Q: What does r2SCANh give for Ba₃GeO in Pnma, #62?
A: The enthalpy of formation is -1.5 eV per atom.